crystal	functional	remark	result
conversion of surface-bound cyclo[CH(O)CHCHCHCH] to cyclo[CCH(O)CHCHCH] by O adatoms, with OH* as co-product, on Ru(10-15)	harmonic transition-state theory on optB88-vdW//rev-vdW-DF2	the same calculation in rev-vdW-DF2 missed its lab check on barriers	log10 of the forward rate constant in s⁻¹ at 200 °C, per site at unit coverages -3.6; log10 of the forward rate constant in s⁻¹ at 300 °C, per site at unit coverages -0.6; log10 of the forward rate constant in s⁻¹ at 400 °C, per site at unit coverages 1.4; log10 of the backward rate constant in site⁻¹ s⁻¹ at 300 °C and unit coverages 2.1
the reaction MoOBr2* → MoOBr* + Br* on Mo(110)	harmonic transition-state theory on rev-vdW-DF2	this method missed its lab check on barriers	base-10 logarithm of the forward reaction rate constant in s⁻¹ at 200 °C 10.8; base-10 logarithm of the forward reaction rate constant in s⁻¹ at 300 °C 11.1; base-10 logarithm of the forward reaction rate constant in s⁻¹ at 400 °C 11.2; log10 of the backward rate constant in site⁻¹ s⁻¹ at 300 °C and unit coverages 5.1